Simulation summary

alpha-Ti (P63/mmc) (+1.5% biaxial strain in the (0001) plane) was studied in PBE, where its minimum optical phonon frequency ω<sub>min</sub> at the Γ point (imaginary modes negative) equals 137.3 cm^-1.
Within MACE-MPA-0 (machine-learned potential), S (P3121) (remark: doubtful: it relaxed to a cell whose proportions differ from the given one's by over 8%) is found to have a minimum optical phonon frequency ω<sub>min</sub> at the Γ point (imaginary modes negative) of 70.06 cm^-1.
Within MEAM (force field), Mn2FeCo3Ni6 (Pmm2) is found to have a minimum optical phonon frequency ω<sub>min</sub> at the Γ point (imaginary modes negative) of 98.55 cm^-1.
trigonal Ga<sub>3</sub>P<sub>2</sub>Sb (P3m1) (at the lattice parameters of In<sub>3</sub>P<sub>2</sub>Sb) was studied in PET-OMat-S (machine-learned potential), where its minimum optical phonon frequency ω<sub>min</sub> at the Γ point (imaginary modes negative) equals 58.17 cm^-1.
orthorhombic HgCdSeTe (Amm2) was studied in PET-OMat-S (machine-learned potential), where its minimum optical phonon frequency ω<sub>min</sub> at the Γ point (imaginary modes negative) equals 28.32 cm^-1.
trigonal Ga<sub>2</sub>InP<sub>2</sub>Sb (P3m1) was studied in PBE, where its minimum optical phonon frequency ω<sub>min</sub> at the Γ point (imaginary modes negative) equals 44.02 cm^-1.
rhombohedral Li<sub>2</sub>MgC<sub>2</sub>O<sub>6</sub> (R-3) was studied in MACE-MPA-0 (machine-learned potential), where its minimum optical phonon frequency ω<sub>min</sub> at the Γ point (imaginary modes negative) equals 113.0 cm^-1.
tetragonal MgZnO<sub>2</sub> (P-4m2) (-1.2% (100) biaxial strain) was studied in PET-MAD-S 1.6+D3(BJ) (machine-learned potential), where its minimum optical phonon frequency ω<sub>min</sub> at the Γ point (imaginary modes negative) equals 187.5 cm^-1.
Within SevenNet-l3i5 (machine-learned potential), tetragonal LaLuAl<sub>2</sub>O<sub>6</sub> (P4/mmm) is found to have a minimum optical phonon frequency ω<sub>min</sub> at the Γ point (imaginary modes negative) of -117.6 cm^-1.
tetragonal Al<sub>2</sub>AsSb (P-4m2) (uniaxially strained by -2% along [110]) was studied in PBE, where its minimum optical phonon frequency ω<sub>min</sub> at the Γ point (imaginary modes negative) equals 79.10 cm^-1.
tetragonal zirconium germanate (P4/nbm) was studied in rigid-ion Morse (force field), where its minimum optical phonon frequency ω<sub>min</sub> at the Γ point (imaginary modes negative) equals 145.6 cm^-1.
Within vdW-DF-C09, HfZr3N4 (Cmmm) is found to have a minimum optical phonon frequency ω<sub>min</sub> at the Γ point (imaginary modes negative) of 138.3 cm^-1.
Within CHGNet 0.3.0 (machine-learned potential), a two-dimensional structure of Ga<sub>2</sub>SeS (under an in-plane biaxial strain of +2%) is found to have a minimum optical phonon frequency ω<sub>min</sub> at the Γ point (imaginary modes negative) of -77.97 cm^-1.
Within PET-OMAD-S (machine-learned potential), cubic Al<sub>4</sub>AsP<sub>3</sub> (P-43m) is found to have a minimum optical phonon frequency ω<sub>min</sub> at the Γ point (imaginary modes negative) of 107.3 cm^-1.
hexagonal tungsten disulphide (P6<sub>3</sub>/mmc) was studied in PBE+D3(BJ), where its minimum optical phonon frequency ω<sub>min</sub> at the Γ point (imaginary modes negative) equals 29.22 cm^-1.
Within PBE, monoclinic silicon (C2/m) (+1.6% equibiaxial strain in (001), other strain components zero) is found to have a minimum optical phonon frequency ω<sub>min</sub> at the Γ point (imaginary modes negative) of 98.08 cm^-1.
Within PBEsol, a two-dimensional structure of TiGePTe<sub>2</sub> (under an in-plane biaxial strain of -1%) is found to have a minimum optical phonon frequency ω<sub>min</sub> at the Γ point (imaginary modes negative) of 53.23 cm^-1.
Within PET-OMAD-S (machine-learned potential), tetragonal TaVC<sub>2</sub> (P4/mmm) is found to have a minimum optical phonon frequency ω<sub>min</sub> at the Γ point (imaginary modes negative) of 166.9 cm^-1.
Within SevenNet-0 (machine-learned potential), trigonal MnFe<sub>2</sub>Pt (P3m1) is found to have a minimum optical phonon frequency ω<sub>min</sub> at the Γ point (imaginary modes negative) of 45.22 cm^-1.
Within PBEsol, hexagonal tantalum monocarbide (P-6m2) (at the lattice parameters of WC) is found to have a minimum optical phonon frequency ω<sub>min</sub> at the Γ point (imaginary modes negative) of 575.4 cm^-1.
Li2NiCuO4 (I-4m2) was studied in PET-OMat-S (machine-learned potential), where its minimum optical phonon frequency ω<sub>min</sub> at the Γ point (imaginary modes negative) equals 163.3 cm^-1.
Within PBEsol, Ag5CuSn2 (Pmm2) is found to have a minimum optical phonon frequency ω<sub>min</sub> at the Γ point (imaginary modes negative) of 61.20 cm^-1.
famatinite-type Ga<sub>3</sub>AlAs<sub>4</sub> was studied in rev-vdW-DF2, where its minimum optical phonon frequency ω<sub>min</sub> at the Γ point (imaginary modes negative) equals 76.36 cm^-1.
cubic VPd<sub>3</sub> (Pm-3m) was studied in MACE-MPA-0 (machine-learned potential), where its minimum optical phonon frequency ω<sub>min</sub> at the Γ point (imaginary modes negative) equals 119.7 cm^-1.